Calculated properties

CCSD(T)//ωB97X-D3(BJ) gives gaseous Co(CO)(NO)(N2) (name: carbonyl(dinitrogen)(nitrosyl)cobalt) a vertical ionization energy of 7.50 eV.

ωB97M-V//ωB97X-D3(BJ) predicts that gaseous V(NHMe)4 (name: tetrakis(methylamido)vanadium) (remark: not checked against measurements) has a vertical ionization energy of 7.15 eV, an adiabatic ionization energy of 6.42 eV and an AEA of 0.61 eV.

CCSD(T)//ωB97X-D3(BJ) predicts that gaseous Mo(allyl)(CO)2 (name: (allyl)dicarbonylmolybdenum) (remark: not checked against measurements; a ground state's spin is unsure) has a vertical ionization energy of 7.33 eV, an adiabatic ionization energy of 6.68 eV, an electron affinity at the fixed neutral geometry of 1.62 eV and an AEA of 1.96 eV.

r2SCAN-D4//ωB97X-D3(BJ) gives gaseous P(NH2)(NHtBu)2 (name: aminobis(tert-butylamino)phosphine) (remark: not checked against measurements) a vertical ionization energy of 7.47 eV and an adiabatic ionization energy of 6.50 eV.

ωB97M-V//ωB97X-D3(BJ) gives gaseous Co(EtCp)(OH) (name: (ethylcyclopentadienyl)(hydroxo)cobalt) (remark: not checked against measurements; spin-contaminated) a vertical ionization energy of 8.02 eV.

r2SCAN-D4//ωB97X-D3(BJ) predicts that gaseous Co(CO)2(NO)(PMe3) (name: dicarbonyl(nitrosyl)(trimethylphosphine)cobalt) (remark: not checked against measurements) has a vertical ionization energy of 7.52 eV, an adiabatic ionization energy of 7.37 eV, an AEA of 0.60 eV and an anion VDE of 1.39 eV.

B2GP-PLYP-D3(BJ)//ωB97X-D3(BJ) predicts that gaseous VH(vinyl)3 (name: hydridotrivinylvanadium) (remark: not checked against measurements) has a vertical ionization energy of 6.53 eV, an IP_ad (cation rearranges during geometry optimization) of 4.30 eV, an electron affinity at the fixed neutral geometry of 0.36 eV, an adiabatic electron affinity including structural rearrangement of the anion of 1.78 eV and a VDE (rearranged anion) of 2.32 eV.

PBE0-D3(BJ)//ωB97X-D3(BJ) predicts that gaseous V(NtBu)Br3 (name: tribromo(tert-butylimido)vanadium) (remark: not checked against measurements; the double hybrid and the other functionals disagree) has a vertical ionization energy of 9.42 eV, an electron affinity at the fixed neutral geometry of 2.41 eV, an AEA of 2.93 eV and an anion VDE of 3.36 eV.

CCSD(T)//ωB97X-D3(BJ) predicts that gaseous SnMe3Et (name: ethyltrimethyltin) (remark: not checked against measurements) has a vertical ionization energy of 9.24 eV and an adiabatic ionization energy of 8.24 eV.

B2GP-PLYP-D3(BJ)//ωB97X-D3(BJ) gives gaseous NbF4(NHtBu) (name: (tert-butylamido)tetrafluoroniobium) (remark: not checked against measurements) a vertical ionization energy of 10.16 eV, an electron affinity at the fixed neutral geometry of 1.00 eV, an AEA of 1.60 eV and an anion VDE of 2.08 eV.

ωB97M-V//ωB97X-D3(BJ) predicts that gaseous Cr(CO)5(SMe2) (name: pentacarbonyl(dimethyl sulfide)chromium) (remark: not checked against measurements; the double hybrid and the other functionals disagree) has a vertical ionization energy of 7.28 eV.

CCSD(T)//ωB97X-D3(BJ) gives gaseous Pt(CO)3(NH3) (name: amminetricarbonylplatinum) (remark: not checked against measurements) a vertical ionization energy of 8.47 eV, an adiabatic ionization energy of 7.48 eV, an electron affinity at the fixed neutral geometry of 0.30 eV, an AEA (anion consists of loosely bound fragments) of 1.26 eV and a VDE of the anion (dissociated into weakly bound fragments) of 1.45 eV.

B2GP-PLYP-D3(BJ)//ωB97X-D3(BJ) gives gaseous PMe2(NiPr2) (name: (diisopropylamino)dimethylphosphine) (remark: not checked against measurements) a vertical ionization energy of 7.73 eV and an adiabatic ionization energy of 6.91 eV.

CCSD(T)//ωB97X-D3(BJ) gives gaseous HfCpBr2 (name: dibromo(cyclopentadienyl)hafnium) (remark: not checked against measurements) a vertical ionization energy of 6.76 eV, an adiabatic ionization energy of 6.71 eV and an electron affinity at the fixed neutral geometry of 0.82 eV.

r2SCAN-D4//ωB97X-D3(BJ) predicts that gaseous SnMe3(NiPr2) (name: (diisopropylamido)trimethyltin) (remark: not checked against measurements) has a vertical ionization energy of 6.89 eV and an adiabatic ionization energy of 6.49 eV.

r2SCAN-D4//ωB97X-D3(BJ) predicts that gaseous Se(OiPr)2 (name: diisopropoxoselenium) (remark: not checked against measurements) has a vertical ionization energy of 8.13 eV, an adiabatic ionization energy of 7.59 eV, an AEA of 1.05 eV and an anion VDE of 2.52 eV.

B2GP-PLYP-D3(BJ)//ωB97X-D3(BJ) gives gaseous Cu(acac)(PMe3) (name: (acetylacetonato)(trimethylphosphine)copper) (remark: not checked against measurements; the double hybrid and the other functionals disagree) a vertical ionization energy of 8.11 eV and an adiabatic ionization energy of 7.31 eV.

r2SCAN-D4//ωB97X-D3(BJ) predicts that gaseous Pd(OH)(dmap) (name: (1-dimethylamino-2-propoxo)(hydroxo)palladium) (remark: not checked against measurements) has a vertical ionization energy of 7.37 eV, an electron affinity at the fixed neutral geometry of 0.83 eV, an AEA of 1.37 eV and an anion VDE of 1.83 eV.

B2GP-PLYP-D3(BJ)//ωB97X-D3(BJ) gives gaseous CoF4 (name: cobalt tetrafluoride) (remark: not checked against measurements; this method's vertical and adiabatic electronic energies are in an impossible order, so at least one is poor) a vertical ionization energy of 15.10 eV.

CCSD(T)//ωB97X-D3(BJ) predicts that gaseous MoCl3(NCMe) (name: (acetonitrile)trichloromolybdenum) (remark: not checked against measurements) has a vertical ionization energy of 7.83 eV, an adiabatic ionization energy of 7.02 eV, an electron affinity at the fixed neutral geometry of 1.33 eV and a VDE (rearranged anion) of 3.11 eV.

ωB97M-V//ωB97X-D3(BJ) gives gaseous YCl2(NiPr2) (name: dichloro(diisopropylamido)yttrium) (remark: not checked against measurements) a vertical ionization energy of 7.97 eV, an adiabatic ionization energy of 7.51 eV, an adiabatic electron affinity including structural rearrangement of the anion of 0.79 eV and a VDE (rearranged anion) of 1.14 eV.

ωB97M-V//ωB97X-D3(BJ) gives gaseous MgCp(vinyl) (name: (cyclopentadienyl)(vinyl)magnesium) (remark: not checked against measurements) a vertical ionization energy of 8.88 eV and an adiabatic ionization energy of 8.22 eV.

B2GP-PLYP-D3(BJ)//ωB97X-D3(BJ) predicts that gaseous PdCp2 (name: bis(cyclopentadienyl)palladium) (remark: not checked against measurements; a ground state's spin is unsure) has a vertical ionization energy of 5.84 eV, an electron affinity at the fixed neutral geometry of 0.59 eV and an adiabatic electron affinity including structural rearrangement of the anion of 1.37 eV.

PBE0-D3(BJ)//ωB97X-D3(BJ) predicts that gaseous Mg(NEtMe)2 (name: bis(ethylmethylamido)magnesium) (remark: not checked against measurements) has a vertical ionization energy of 6.67 eV, an adiabatic ionization energy of 6.67 eV, an AEA of 0.40 eV and an anion VDE of 1.12 eV.